Simulation summary

Task: estimate the PBEsol result for the (100) orthorhombic PdLa₃ surface (Pnma, no. 62) (7.2 Å thick layer).
Answer: electronic density of states near the Fermi level (within about 0.2 eV) 1.290 states/eV per atom

Q: What does r²SCAN give for the (100) tetragonal Fe₂Sr₂OSe₂F₂ surface (I4/mmm, no. 139) (6.0 Å thick layer)?
A: The electronic density of states near the Fermi level (within about 0.2 eV) is 0.103 states/eV per atom, the spin polarization near the Fermi level is -91.56 % and the maximum local spin moment is 3.605 μB.

Task: estimate the LDA result for the (101) tetragonal Cu₄NiIr surface (P4/mmm, no. 123) (10.1 Å thick layer).
Answer: electronic density of states near the Fermi level (within about 0.2 eV) 0.893 states/eV per atom

Task: estimate the r2SCAN+rVV10 result for the (112̄0) hexagonal Ru₃Cr surface (P6̄m2, no. 187) (5.3 Å thick layer).
Answer: electronic density of states near the Fermi level (within about 0.2 eV) 1.058 states/eV per atom

Q: What does HSE06 give for the (112̄0) rhombohedral ordered Mg₁.₅Zn₁.₅La surface (R3m, no. 160) (5.0 Å thick layer) (remark: doubtful)?
A: The electronic density of states near the Fermi level (within about 0.2 eV) is 0.545 states/eV per atom.

Q: What does r²SCAN give for the (10-10) surface of Zr3RhNi2Ga3 (P-62m) (12.0 Å film)?
A: The electronic density of states near the Fermi level (within about 0.2 eV) is 0.730 states/eV per atom.

Q: What does PBEsol give for the (010) orthorhombic Nb₃B₄ surface (Immm, no. 71) (8.2 Å thick layer)?
A: The electronic density of states near the Fermi level (within about 0.2 eV) is 0.531 states/eV per atom.

Q: What does mBEEF give for the (0001) surface of Sc4Ir3 (R-3m) (21.9 Å film)?
A: The electronic density of states near the Fermi level (within about 0.2 eV) is 0.585 states/eV per atom.

Task: estimate the r2SCAN+SOC result for tetragonal ScSrAs (I4/mmm, no. 139).
Answer: electronic density of states near the Fermi level (within about 0.2 eV) 1.067 states/eV per atom

Task: estimate the TASK result for the (001) surface of Bi3Te2Se2 (C2/m) (14.8 Å film).
Answer: electronic density of states near the Fermi level (within about 0.2 eV) 0.322 states/eV per atom

Q: What does LDA give for a thin film exposing the (0001) face of Ni₂Co (~12 Å slab cut parallel to {111} of the cubic parent structure, with Fe occupying the outermost Ni sites)?
A: The electronic density of states near the Fermi level (within about 0.2 eV) is 1.425 states/eV per atom, the spin polarization near the Fermi level is -63.90 % and the maximum local spin moment is 2.277 μB.

Task: estimate the PBEsol result for Nb3WMo2 (Cmmm).
Answer: electronic density of states near the Fermi level (within about 0.2 eV) 0.604 states/eV per atom, Voigt–Reuss–Hill shear modulus 86.45 GPa, Young's modulus (Voigt–Reuss–Hill average) 231.3 GPa, Poisson's ratio (Voigt–Reuss–Hill average) 0.338, isotropic aggregate V_P 5.642 km s⁻¹ and shear sound speed (polycrystalline) 2.793 km s⁻¹

Task: estimate the r²SCAN result for the (10-10) surface of ScOsGe (P-62m) (12.0 Å film).
Answer: electronic density of states near the Fermi level (within about 0.2 eV) 0.426 states/eV per atom

Q: What does MGGAC give for the (100) monoclinic Al₈Mo₃ surface (C2/m, no. 12) (13.5 Å thick layer)?
A: The electronic density of states near the Fermi level (within about 0.2 eV) is 0.335 states/eV per atom.

Q: What does HSE06 give for tetragonal Zn₂ZrMg (P4/mmm, no. 123)?
A: The electronic density of states near the Fermi level (within about 0.2 eV) is 0.418 states/eV per atom and the average band velocity magnitude at E_F is 6.050 10⁵ m/s.

Task: estimate the PBEsol result for the (100) tetragonal CoNb₈ surface (I4/mmm, no. 139) (19.2 Å thick layer).
Answer: electronic density of states near the Fermi level (within about 0.2 eV) 1.102 states/eV per atom

Task: estimate the r²SCAN result for the (10-10) surface of Ti2Cu3Si (P63/mmc) (12.6 Å film).
Answer: electronic density of states near the Fermi level (within about 0.2 eV) 0.509 states/eV per atom, spin polarization near the Fermi level 18.61 % and maximum local spin moment 1.160 μB

Task: estimate the PBEsol result for the (100) surface of MgNiSi (P4/nmm) (9.6 Å film).
Answer: electronic density of states near the Fermi level (within about 0.2 eV) 0.576 states/eV per atom

Task: estimate the r2SCAN+D3(BJ)+SOC result for the (110) tetragonal CuTiHf surface (I4mm, no. 107) (6.4 Å thick layer).
Answer: electronic density of states near the Fermi level (within about 0.2 eV) 1.339 states/eV per atom

Q: What does vdW-DF-C09 give for a nanosheet of trigonal PtSeTe (P3̄m1, no. 164) (2 ML)?
A: The electronic density of states near the Fermi level (within about 0.2 eV) is 0.339 states/eV per atom.

Q: What does r²SCAN give for the (11-20) surface of Zr2Ti2C3N (R-3m) (7.9 Å film)?
A: The electronic density of states near the Fermi level (within about 0.2 eV) is 0.270 states/eV per atom.

Task: estimate the r²SCAN result for trigonal Zn₂Ag₂CaBa (P3̄m1, no. 164).
Answer: electronic density of states near the Fermi level (within about 0.2 eV) 0.604 states/eV per atom

Q: What does PBEsol give for the (100) tetragonal AlPdBaSi₂ surface (I4̄m2, no. 119) (4.3 Å thick layer)?
A: The electronic density of states near the Fermi level (within about 0.2 eV) is 0.314 states/eV per atom.

Task: estimate the HSE06 result for the (110) tetragonal ZnPdBaSb₂ surface (P4/nmm, no. 129) (9.5 Å thick layer).
Answer: electronic density of states near the Fermi level (within about 0.2 eV) 0.273 states/eV per atom

Q: What does BLYP give for the (010) monoclinic InPdPt surface (C2/m, no. 12) (8.2 Å thick layer)?
A: The electronic density of states near the Fermi level (within about 0.2 eV) is 0.448 states/eV per atom.

Task: estimate the PBEsol result for a thin film exposing the (110) face of SnPd₂Ti (thickness ≈ 9 Å).
Answer: electronic density of states near the Fermi level (within about 0.2 eV) 0.902 states/eV per atom

Q: What does HISS give for a (110) film of NbRh2Al (about 8 Å thick)?
A: The electronic density of states near the Fermi level (within about 0.2 eV) is 0.632 states/eV per atom.

Task: estimate the HSE06 result for the (101) tetragonal Co₂Zr₃Mg surface (P4/mmm, no. 123) (8.8 Å thick layer).
Answer: electronic density of states near the Fermi level (within about 0.2 eV) 0.446 states/eV per atom, spin polarization near the Fermi level 13.55 % and maximum local spin moment 1.629 μB

Q: What does r²SCAN give for rhombohedral AgPd₂Y₄ (R3̄m, no. 166)?
A: The electronic density of states near the Fermi level (within about 0.2 eV) is 0.676 states/eV per atom.

Task: estimate the EV93 result for the (100) monoclinic Bi₃In₂Ca₂ surface (C2/m, no. 12) (8.1 Å thick layer).
Answer: electronic density of states near the Fermi level (within about 0.2 eV) 0.663 states/eV per atom

Task: estimate the r²SCAN result for the (010) surface of IrGaAl4 (I41/amd) (4.2 Å film).
Answer: electronic density of states near the Fermi level (within about 0.2 eV) 0.435 states/eV per atom

Task: estimate the r2SCAN+SOC result for the (100) tetragonal CuRuCaSi₂ surface (I4̄m2, no. 119) (11.9 Å thick layer).
Answer: electronic density of states near the Fermi level (within about 0.2 eV) 0.483 states/eV per atom